(001)-oriented silicon with a chemisorbed chlorine adlayer (2×1 reconstruction), reaction AsH3(g) + Cl* → AsH2* + HCl(g) (exchange with a surface group; the two bonds swap partners) at a surface Si atom, in-plane supercell area of 2.36 nm² by transition-state theory on HSE06-D3(BJ)//r2SCAN+rVV10 (remark: not checked against measurements) → log10 of the rate of crossing the barrier in s⁻¹ (from the gas at 1 Torr, per free site, 400 °C) -3.9, log10 of the rate of crossing the barrier in s⁻¹ (from the gas at 1 Torr, per free site, 600 °C) -2.3, log10 of the rate of crossing the barrier in s⁻¹ (from the gas at 1 Torr, per free site, 800 °C) -1.3, log10 of the rate of crossing the barrier in s⁻¹ (from the gas at 1 Torr, per free site, 1000 °C) -0.5
amorphous SiO2 surface with 4.1 OH nm⁻², etch step (*O)3SiF + HCl(g) → (*O)2SiClF + *OH (HCl breaking the Si-O back bond), site with one Si atom initially bonded to one F (1.59 Å) and three O (1.60, 1.63, 1.63 Å), 1.45 nm² surface cell by transition-state theory on ωB97M-V//r2SCAN+rVV10 (remark: r2SCAN+rVV10 missed its lab check on barriers; one patch of a glass that a learned potential made; one site of one small amorphous model; the reference surface relaxed to a lower form; the surface is metastable, as it has a lower form) → log10 of the rate of crossing the barrier in s⁻¹ (from the gas at 1 Torr, per free site, 25 °C) -16.4, log10 of the rate of crossing the barrier in s⁻¹ (from the gas at 1 Torr, per free site, 250 °C) -8.3, log10 of the rate of crossing the barrier in s⁻¹ (from the gas at 1 Torr, per free site, 600 °C) -3.9, log10 of the rate constant of crossing the barrier in s⁻¹ (from the adsorbed state, 25 °C) -12.2, log10 of the rate constant of crossing the barrier in s⁻¹ (from the adsorbed state, 250 °C) -1.8, log10 of the rate constant of crossing the barrier in s⁻¹ (from the adsorbed state, 600 °C) 3.8